First-principles data

superlattice of alternating (110) layers of perovskite BaTiO$_3$ and BaZrO$_3$, repeated bilayers of 1 and 1 cation planes, free of stress, P4mm symmetry, pseudocubic axes chosen so that a ≤ b / r²SCAN+rVV10 (remark: not checked against measurements) / lattice parameter a 4.066 Å / b 4.066 Å / lattice constant c 4.181 Å / unit-cell volume per formula unit (V/Z) 69.13 Å^3 / mean octahedron–anion–octahedron bond angle 175.4 deg
alpha-quartz silicon(IV) oxide, complex of Si-site Zr and a Cu interstitial, charge 0, spin 1/2, about C1 symmetry, nucleus: O with 2 Si at 1.63 to 1.64 Å and 1 Cu at 2.19 Å, 2.19 Å from the atom with the most spin / hybrid DFT (HSE06) (remark: this charge is never the stable one) / a$_{iso}$(¹⁷O) -24.9 MHz / anisotropic ¹⁷O hyperfine coupling constant b (A∥ = a + 2b) -1.96 MHz / C$_Q$(¹⁷O) -5.14 MHz / asymmetry of the EFG tensor 0.60 / ∫(ρ↑ − ρ↓) dV over the atom's Voronoi cell 0.018 electrons / atomic s spin population ρ$_s$ (PAW sphere) 0.003 electrons
wurtzite GaN in P63mc, As on N's site next to interstitial H, charge 0, spin 1/2, about Cs symmetry, nucleus: N with 4 Ga at 1.90 to 1.96 Å, 1.96 Å from the atom with the most spin, mean of 2 alike / r²SCAN on HSE06 geometries (remark: this charge is never the stable one; the sign means little, as η is near 1) / ¹⁴N nuclear quadrupole coupling constant 0.85 MHz
a-InGaZnO$_4$ cooled at a rate of 3 × 10¹² K/s, O atom (bonded to 1 In, 1 Ga and 1 Zn; 2.90 Å from the defect) at interstitial H (charge +1; as a hydroxyl; nearest metals Zn at 2.3 Å, Zn at 2.4 Å, Zn at 2.5 Å, Ga at 2.6 Å and In at 2.9 Å) / DFT (r2SCAN) (remark: such values missed their lab check; a learned potential made the glass; includes a lasting rearrangement of the glass) / ¹⁷O quadrupole coupling constant (C_Q) 4.90 MHz / asymmetry η$_Q$ of the quadrupole coupling tensor 0.78
ZrSi$_2$ (zirconium disilicide) in Cmcm, vacancy-mediated migration of Pd, substitutional on the Zr site, bound to V_Zr, lattice parameters c < a < b / PBEsol on r²SCAN geometries (remark: the same calculation in r2SCAN missed its lab check) / activation energy of diffusion at a fixed vacancy concentration 3.68 eV
isolated slab with 6 metal-atom layers built from bulk P42/nmc HfO$_2$ in the (001) orientation, indices w.r.t. 3.6×3.6×5.2 Å cell, O swapped for 2 Cl on both sides, 1× per side per 25 Å² / r²SCAN on r²SCAN+rVV10 geometries (remark: not checked against measurements; it may have no barrier to the lower form; only metastable) / E$_{surf}$ (mean of both faces, relative to the crystal and free HCl and H2O at 0 K) 1.46 J m⁻² / E − E$_{ref}$ (ref.: bulk monoclinic P21/c with isolated HCl and H$_2$O at 0 K) 534.0 meV per cation / absolute difference in E$_{vac}$ between the top and bottom surfaces 0.00 eV
reaction Mo(N(CH3)2)4(g) + 12 HCOOH(g) → Mo(s) + 7 CO2(g) + 10 CO(g) + 12 H2(g) + 3 CH4(g) + 4 NH3(g) / ωB97M(2) with measured sublimation enthalpies (remark: the same calculation in ωB97M-V missed its lab check) / reaction enthalpy at 298 K 1.86 eV
dangling bond on an As atom bonded to one Al, one Ga and one In, near the interface of Al$_2$O$_3$ with As-terminated In$_{0.5}$Ga$_{0.5}$As(001), 1.0 Å into the In0.5Ga0.5As from interface 2, the lower As-terminated (001) face of In0.5Ga0.5As against Al2O3, total charge -1, reaction: As-H → bare As + H in a nearby bond / HISS (remark: one path at one site in one model; the bonds that change differ from those named; not checked against measurements) / E$_a$ (forward) 0.96 eV / barrier height for the reverse reaction 0.89 eV / reaction energy ΔE$_r$ (E$_{FS}$ − E$_{IS}$) 0.07 eV